ScFe2P2 (space group I4/mmm) by DFT-r2SCAN -> reflectance at 450 nm 41 %, reflectance at 550 nm 44 %, reflectance at 633 nm 42 %, reflectance at 650 nm 42 %
MgMn3O(PO4)3 (space group P2_1/m) by r2SCAN+U -> minimum phosphorus–oxygen bond distance d_min 1.48 Å, minimum manganese–oxygen bond distance d_min 1.86 Å, minimum magnesium–oxygen bond distance d_min 1.96 Å